DFT results

Compound, Symmetry, Case, Theory, Remark, Result
"methylated amorphous SiO2 (a model of SiOCH), with 2.8 Si-CH3 and 1.4 OH per nm²", -, "inhibitor layer of hexafluoroacetylacetone (enol) (bound by Hhfac + OH* → C5HO2F6* + H2O), 1.45 nm² cell", ωB97M-V//r2SCAN+rVV10, r2SCAN+rVV10 missed its lab check on layers' densities and losses; another form might fill its gaps; one patch of a glass that a learned potential made; the slab may have a lower form; this layer may not form, reaction energy per added molecule (from 0 to 0.7 per nm²) -0.07 eV; reaction energy per added molecule (from 0.7 to 1.4 per nm²) 0.82 eV
Cu(P(CH3)3)(acac)* → Cu(acac)* + P(CH3)3* on the Cu(111) surface, -, acac: acetylacetonate, RPBE//rev-vdW-DF2, "the reactant is unbound in this method, so this means little", activation barrier from the adsorbed reactant 0.61 eV
gas-phase protolysis Ru(EtCp)(dmpd) + CH3OH → Ru(CH3O)(EtCp) + Hdmpd, -, "Hdmpd: 2,4-dimethyl-1,3-pentadiene, dmpd: 2,4-dimethylpentadienyl", transition-state theory with Eckart tunneling on PBE0-D3(BJ)//ωB97X-D3(BJ), the same calculation in ωB97M-V missed its lab check on rates, "log10 of the rate constant in cm³ molecule⁻¹ s⁻¹ (100 °C, high-pressure limit) -30.8; log10 of the rate constant in cm³ molecule⁻¹ s⁻¹ (200 °C, high-pressure limit) -25.6; log10 of the rate constant in cm³ molecule⁻¹ s⁻¹ (300 °C, high-pressure limit) -22.5; log10 of the rate constant in cm³ molecule⁻¹ s⁻¹ (400 °C, high-pressure limit) -20.9"
bare TiC(100) surface, -, "reaction HfCl4 → HfCl3* + Cl* at a full inhibitor layer of butanethiol (bound by BuSH → C4H9S* + H*; 2.5 per nm²), 1.21 nm² cell", optB88-vdW//r2SCAN+rVV10, not checked against measurements; an unconfirmed saddle, "transition-state energy (relative to the separated reactants) -1.65 eV; activation barrier (from the adsorbed state) 0.88 eV; shift of the transition-state energy by the inhibitor (inhibited less uninhibited surface, each at its best site) -0.56 eV"
reaction Ti(N(CH3)2)Cl* → Ti(N(CH3)2)* + Cl* on N/Ti-terminated TiN(100), -, -, r2SCAN+rVV10//rev-vdW-DF2, this method puts whole depositions too far uphill, reaction energy (each species adsorbed separately) 1.46 eV
substitutional Ta on the Ni site 0.7 Å below the Ni-terminated δ-Ni2Si(100) surface, -, axes b < a < c, BEEF-vdW on rescaled rev-vdW-DF2 geometries, "the same calculation in rev-vdW-DF2 missed its lab check on pure metals; a host atom moved far off its site; reference state: a whole plane shifted sideways, so it may depend on the slab's size", "segregation energy (from the like site 3.8 Å deep, negative if this site is favored) 0.18 eV"
gaseous Sb(CF3)2⁻, -, "singlet, anion of: bis(trifluoromethyl)antimony", ωB97X-D3(BJ), -, Hirshfeld charge on the Sb atom -0.30 e; Hirshfeld charge on each trifluoromethyl ligand -0.35 e
ordered Hf0.5Zr0.5O2, #7, "Cu-on-Hf substitution, polar orthorhombic phase, Hf and Zr in alternate (001) planes, charge +2, spin 3/2, about C1 symmetry, nucleus: Zr with 7 O at 2.02 to 2.27 Å, 4.8 Å from the atom with the most spin", DD-PBE0 on HSE06 geometries, "a lower, rearranged state exists", net spin on the atom (in its Voronoi cell) -0.016 electrons
"HCl adsorbed on GaN(10-10), with one NH2 on each top Ga and one H on each top N", -, "coverage 1.01 per nm², reacted: split into Cl (unbound) and H (on N), 1 Cl-H bond opened", ωB97M-V//r2SCAN+rVV10, not checked against measurements; other products may be lower, reactive adsorption energy from the gas (negative if exothermic) -1.54 eV
"a 5-atom Ni cluster on Ru(0001), with a quarter layer of O in hcp hollows (2×2)", -, unreacted with the surface, RPBE, the same calculation in r2SCAN+rVV10 missed its lab check; rests on an intact structure that is metastable against reacting with the surface, energy of the heaped or upright form less the flat-lying form 0.63 eV
"layered hexagonal AlN co-doped with 8.33 cat% Zn and 8.33 cat% Si, held flat", -, "clamped to the wurtzite phase's (0001) plane at +1% biaxial strain, one quasi-random Al40Zn4Si4N48 cell", r²SCAN, not checked against measurements, energy relative to the wurtzite film 389.4 meV per formula unit
C-doped antipolar orthorhombic Pbca Hf0.5Zr0.5O2 with 3.12% of the cation sites occupied by C, -, "stress-free, one quasi-random Zr16Hf15CO64 cell", DFT-LDA, not checked against measurements, shortest edge of the pseudocubic cell 4.977 Å; middle edge of the pseudocubic cell 5.022 Å; longest edge of the pseudocubic cell 5.190 Å
4-formula-unit perovskite SrTiO3 cell containing 2 La in place of Sr and 1 vacant Sr site, -, "lowest arrangement found, stress-free, space group Amm2, pseudocubic axes a ≤ b ≤ c", DFT-LDA, the same calculation in PBEsol on the r2SCAN+rVV10 structure missed its lab check, optical permittivity along a 6.41; optical permittivity along b 6.41; optical permittivity along c 6.32
an O vacancy near the interface of monoclinic HfO2(001) on amorphous SiO2, -, "1.5 Å into the monoclinic HfO2 from interface 1, total charge 0, reaction: the O vacancy + H2 → 2 H on its cations", RPBE, "one path at one site in one model; the H2 is bound to the site; the start was held apart, and is no minimum; not checked against measurements", reaction energy (final less initial state) -1.28 eV
O_ad on free-standing puckered single-layer GeSe, -, -, dielectric-dependent range-separated hybrid r2SCAN, a charge is only barely stable, most stable charge with Fermi level in mid gap 0.00 e; highest stable charge 2 e; lowest stable charge -2 e
tetragonal rutile tin(IV) oxide, -, "H-Zn pair (H_{i}–Zn_{Sn}), charge -1, atom: Zn with 6 O at 1.97 to 2.35 Å, part of the defect", r²SCAN, -, Bader charge of Zn (ground state) 1.41 e